Calculations on SiH4 adsorbed on hydroxylated wurtzite ZnO(0001) with 5.6 bridging OH per nm² (coverage 0.92 per nm², reacted: split into SiH3 (on O) and H (on Zn), 1 Si-H bond opened) with ωB97M-V//r2SCAN+rVV10 (remark: not checked against measurements; the slab has an unscreened polarization field; other products may be lower) yield a reactive adsorption energy from the gas (negative if exothermic) of -1.25 eV. With HSE06 (partly with r2SCAN force constants) + T-matrix, we obtain for the K(C) defect in zinc-blende silicon carbide (net charge +3 e) (remark: not checked against measurements; the defect's scattering is probably a little low; a weak resonance can come from the cell's size; from a small supercell, whose images affect the defect strongly) a resonant phonon-scattering frequency of 3.2 THz.